Crystal, Symmetry, Theory, Spectral position of the reflectivity minimum [nm], Reflectivity at the dip [%]
BaPtZn3, Imma, r²SCAN, 500, 40
IrLaNP, "P4/nmm, #129", r²SCAN, 460, 29
Fe5PtRh2, "I4/mmm, #139", r²SCAN, 570, 54
TaW, Fd-3m, r²SCAN, 390, 49
Au2CuGaSc4, "R-3m, #166", r²SCAN, 670, 37
BaSiZn, "P63/mmc, #194", r²SCAN, 540, 31
La4Ir2Cu, C2/m, r²SCAN, 460, 38
TiRh, Cmmm, r²SCAN, 500, 46
Pr3Cu4Sn4, Immm, r²SCAN, 650, 47
Co5Ni3, "I-4m2, #119", r²SCAN, 520, 59
O6PtRa2Sc, "Fm-3m, #225", r²SCAN, 680, 10
GaPdRh2Sc4, "R-3m, #166", r²SCAN, 460, 31